Crystal  Symmetry  Method  Formation energy per atom [eV/atom]
MgSrS2O8  No. 164  r2SCAN  -2.32